Simulation summary

DFT (r2SCAN) predicts that an In atom (bonded to 5 O; 2.52 Å from the defect) at interstitial H (charge -1; as a hydroxyl; nearest metals In at 2.3 Å, Zn at 2.3 Å, In at 2.4 Å, In at 2.5 Å and In at 2.9 Å) in amorphous oxide of In and Zn in the atomic ratio 2:1 (remark: not checked against measurements; a learned potential made the glass; it may ionize in a larger cell; metals trap two of the electrons, and in HSE06 such forms are almost never as stable as charge +1; includes a lasting rearrangement of the glass; without the cell's charged background, about 0.2 eV higher per unit of positive charge; with the core hole its sign may differ) has an initial-state In 1s binding-energy shift (relative to its element's mean in the defect-free film) of -0.20 eV and an initial-state In 1s binding-energy shift (relative to the same atom without the defect) of 0.07 eV.
DFT (r2SCAN) predicts that an In atom (bonded to 5 O; 3.93 Å from the defect) at interstitial H (charge +1; as a hydroxyl; nearest metals Ga at 2.3 Å, Zn at 2.4 Å, Zn at 2.6 Å, In at 2.8 Å and In at 2.8 Å) in InGaZnO<sub>4</sub> in the amorphous state (remark: not checked against measurements; a learned potential made the glass; includes a lasting rearrangement of the glass; without the cell's charged background, about 0.2 eV higher per unit of positive charge; with the core hole its sign may differ) has an initial-state In 1s binding-energy shift (relative to its element's mean in the defect-free film) of 0.07 eV and an initial-state In 1s binding-energy shift (relative to the same atom without the defect) of -0.20 eV.
DFT (r2SCAN) predicts that an In atom (with a share of the trapped electrons; neighbours O at 2.11, 2.18, 2.18 and 2.30 Å; nearest metal In at 2.89 Å; 2.71 Å from the defect) at interstitial H (charge -1; as a hydroxyl; nearest metals Ga at 2.4 Å, Ga at 2.7 Å, In at 2.7 Å, Ga at 2.8 Å and Ga at 3.1 Å) in amorphous InGaZnO_x (In/Ga/Zn molar ratio 2/1/1) (remark: not checked against measurements; a learned potential made the glass; the structure isn't a minimum in HSE06; it may ionize in a larger cell; metals trap two of the electrons, and in HSE06 such forms are almost never as stable as charge +1; without the cell's charged background, about 0.2 eV higher per unit of positive charge; with the core hole its sign may differ) has an initial-state In 1s binding-energy shift (relative to its element's mean in the defect-free film) of 0.22 eV and an initial-state In 1s binding-energy shift (relative to the same atom without the defect) of 0.06 eV.
DFT (r2SCAN) predicts that an In atom (bonded to 5 O; to 6 O without the defect; 2.38 Å from the defect) at an O vacancy (charge +2; the missing O was bonded to 1 In and 3 Zn; nearest metals Zn at 2.0 Å, Zn at 2.2 Å, In at 2.4 Å, Zn at 2.7 Å and Zn at 3.3 Å) in amorphous oxide of In and Zn in the atomic ratio 1:2 (remark: not checked against measurements; a learned potential made the glass; includes a lasting rearrangement of the glass; without the cell's charged background, about 0.2 eV higher per unit of positive charge; with the core hole its sign may differ) has an initial-state In 1s binding-energy shift (relative to its element's mean in the defect-free film) of 0.19 eV and an initial-state In 1s binding-energy shift (relative to the same atom without the defect) of 0.10 eV.
DFT (r2SCAN) gives an In atom (bonded to 5 O; 3.29 Å from the defect) at an O vacancy holding one H (charge +1; as H on metal; the missing O was bonded to 3 In and 1 Zn; nearest metals In at 1.9 Å, In at 2.5 Å, In at 2.5 Å, Zn at 2.6 Å and In at 3.3 Å) in amorphous In-Ga-Zn oxide (In:Ga:Zn = 5:1:3) (remark: not checked against measurements; a learned potential made the glass; includes a lasting rearrangement of the glass; without the cell's charged background, about 0.2 eV higher per unit of positive charge; with the core hole its sign may differ) an initial-state In 1s binding-energy shift (relative to its element's mean in the defect-free film) of -0.03 eV and an initial-state In 1s binding-energy shift (relative to the same atom without the defect) of -0.23 eV.
DFT (r2SCAN) gives an In atom (bonded to 4 O; 3.16 Å from the defect) at interstitial H (charge -1; as H on metal; nearest metals Zn at 1.7 Å, Zn at 2.1 Å, Ga at 2.5 Å, In at 3.2 Å and Zn at 3.4 Å) in amorphous InGaZnO_x (In/Ga/Zn molar ratio 1/3/2) (remark: not checked against measurements; a learned potential made the glass; usually not the lowest form at this charge; without the cell's charged background, about 0.2 eV higher per unit of positive charge; with the core hole its sign may differ) an initial-state In 1s binding-energy shift (relative to its element's mean in the defect-free film) of 0.04 eV and an initial-state In 1s binding-energy shift (relative to the same atom without the defect) of -0.01 eV.
DFT (r2SCAN) gives an In atom (bonded to 4 O and 1 H; to 5 O without the defect; 1.92 Å from the defect) at an O vacancy holding one H (charge +1; as H on metal; the missing O was bonded to 1 In, 2 Ga and 1 Zn; nearest metals Ga at 1.8 Å, Ga at 2.1 Å, In at 2.2 Å, Zn at 2.4 Å and Zn at 3.6 Å) in amorphous In-Ga-Zn oxide (In:Ga:Zn = 1:2:1) (remark: not checked against measurements; a learned potential made the glass; without the cell's charged background, about 0.2 eV higher per unit of positive charge; with the core hole its sign may differ) an initial-state In 1s binding-energy shift (relative to its element's mean in the defect-free film) of 0.17 eV and an initial-state In 1s binding-energy shift (relative to the same atom without the defect) of 0.56 eV.
DFT (r2SCAN) gives an In atom (bonded to 5 O; 3.89 Å from the defect) at an O vacancy (charge 0; the missing O was bonded to 1 In, 2 Ga and 1 Zn; nearest metals In at 1.7 Å, Ga at 2.0 Å, Zn at 2.1 Å, Ga at 2.2 Å and In at 3.7 Å) in amorphous InGaZnO_x (In/Ga/Zn molar ratio 3/1/2) (remark: not checked against measurements; a learned potential made the glass; it may ionize in a larger cell; with the core hole its sign may differ) an initial-state In 1s binding-energy shift (relative to its element's mean in the defect-free film) of -0.10 eV and an initial-state In 1s binding-energy shift (relative to the same atom without the defect) of 0.30 eV.
DFT (r2SCAN) predicts that an In atom (bonded to 5 O; 2.99 Å from the defect) at interstitial H (charge -1; as H on metal; nearest metals In at 1.9 Å, In at 1.9 Å, In at 2.8 Å, In at 3.0 Å and In at 3.3 Å) in amorphous In-Ga oxide (In:Ga = 2:1) (remark: not checked against measurements; a learned potential made the glass; usually not the lowest form at this charge; includes a lasting rearrangement of the glass; without the cell's charged background, about 0.2 eV higher per unit of positive charge; with the core hole its sign may differ) has an initial-state In 1s binding-energy shift (relative to its element's mean in the defect-free film) of -0.11 eV and an initial-state In 1s binding-energy shift (relative to the same atom without the defect) of -0.18 eV.
DFT (r2SCAN) predicts that an In atom (bonded to 6 O; 3.61 Å from the defect) at an O vacancy (charge +2; the missing O was bonded to 1 In and 3 Zn; nearest metals Zn at 2.0 Å, Zn at 2.2 Å, Zn at 2.5 Å, In at 2.6 Å and Zn at 3.4 Å) in amorphous In-Zn oxide (In:Zn = 1:1) (remark: not checked against measurements; a learned potential made the glass; without the cell's charged background, about 0.2 eV higher per unit of positive charge; with the core hole its sign may differ) has an initial-state In 1s binding-energy shift (relative to its element's mean in the defect-free film) of -0.01 eV and an initial-state In 1s binding-energy shift (relative to the same atom without the defect) of -0.13 eV.
DFT (r2SCAN) gives an In atom (bonded to 6 O; 3.91 Å from the defect) at interstitial H (charge -1; as a hydroxyl; nearest metals In at 2.7 Å, In at 2.8 Å, In at 2.9 Å, In at 3.0 Å and In at 3.1 Å) in In<sub>2</sub>O<sub>3</sub> in the amorphous state (remark: not checked against measurements; a learned potential made the glass; it may ionize in a larger cell; metals trap two of the electrons, and in HSE06 such forms are almost never as stable as charge +1; without the cell's charged background, about 0.2 eV higher per unit of positive charge; with the core hole its sign may differ) an initial-state In 1s binding-energy shift (relative to its element's mean in the defect-free film) of 0.21 eV and an initial-state In 1s binding-energy shift (relative to the same atom without the defect) of 0.05 eV.
DFT (r2SCAN) predicts that an In atom (bonded to 6 O; to 5 O without the defect; 2.65 Å from the defect) at interstitial H (charge +1; as a hydroxyl; nearest metals In at 2.5 Å, In at 2.6 Å, In at 2.7 Å, In at 2.9 Å and In at 3.0 Å) in amorphous oxide of In and Zn in the atomic ratio 5:1 (remark: not checked against measurements; a learned potential made the glass; without the cell's charged background, about 0.2 eV higher per unit of positive charge; with the core hole its sign may differ) has an initial-state In 1s binding-energy shift (relative to its element's mean in the defect-free film) of 0.10 eV and an initial-state In 1s binding-energy shift (relative to the same atom without the defect) of 0.12 eV.
DFT (r2SCAN) gives an In atom (bonded to 6 O; 3.77 Å from the defect) at an O vacancy holding two H (charge +2; as one H on metal and a hydroxyl; the missing O was bonded to 3 In and 1 Zn; nearest metals Zn at 1.9 Å, In at 2.1 Å, In at 2.2 Å, In at 2.4 Å and In at 3.6 Å) in amorphous In-Ga-Zn oxide (In:Ga:Zn = 4:1:1) (remark: not checked against measurements; a learned potential made the glass; without the cell's charged background, about 0.2 eV higher per unit of positive charge; with the core hole its sign may differ) an initial-state In 1s binding-energy shift (relative to its element's mean in the defect-free film) of 0.71 eV and an initial-state In 1s binding-energy shift (relative to the same atom without the defect) of 0.56 eV.
DFT (r2SCAN) predicts that an In atom (bonded to 5 O; to 6 O without the defect; 3.86 Å from the defect) at an O vacancy (charge 0; the missing O was bonded to 3 In and 1 Ga; nearest metals Ga at 1.6 Å, In at 1.8 Å, In at 2.4 Å, In at 2.7 Å and In at 3.4 Å) in amorphous InGaZnO_x (In/Ga/Zn molar ratio 3/1/1) (remark: not checked against measurements; a learned potential made the glass; with the core hole its sign may differ) has an initial-state In 1s binding-energy shift (relative to its element's mean in the defect-free film) of 0.21 eV and an initial-state In 1s binding-energy shift (relative to the same atom without the defect) of -0.01 eV.
DFT (r2SCAN) gives an In atom (with a share of the trapped electrons; neighbours O at 2.10, 2.18, 2.23 and 2.26 Å; nearest metal In at 2.79 Å; 2.48 Å from the defect) at interstitial H (charge -1; as a hydroxyl; nearest metals In at 2.5 Å, Zn at 2.7 Å, Zn at 2.7 Å, Zn at 2.7 Å and Zn at 2.7 Å) in amorphous In-Ga-Zn oxide (In:Ga:Zn = 1:1:4) (remark: not checked against measurements; a learned potential made the glass; metals trap two of the electrons, and in HSE06 such forms are almost never as stable as charge +1; includes a lasting rearrangement of the glass; without the cell's charged background, about 0.2 eV higher per unit of positive charge; with the core hole its sign may differ) an initial-state In 1s binding-energy shift (relative to its element's mean in the defect-free film) of 0.13 eV and an initial-state In 1s binding-energy shift (relative to the same atom without the defect) of 0.01 eV.
DFT (r2SCAN) gives an In atom (bonded to 5 O; to 6 O without the defect; 3.15 Å from the defect) at an O vacancy holding two H (charge +2; as one H on metal and a hydroxyl; the missing O was bonded to 2 In, 1 Ga and 1 Zn; nearest metals Ga at 1.9 Å, Zn at 2.4 Å, In at 2.7 Å, In at 3.0 Å and In at 3.7 Å) in amorphous InGaZnO_x (In/Ga/Zn molar ratio 3/2/1) (remark: not checked against measurements; a learned potential made the glass; without the cell's charged background, about 0.2 eV higher per unit of positive charge; with the core hole its sign may differ) an initial-state In 1s binding-energy shift (relative to its element's mean in the defect-free film) of 0.51 eV and an initial-state In 1s binding-energy shift (relative to the same atom without the defect) of 0.42 eV.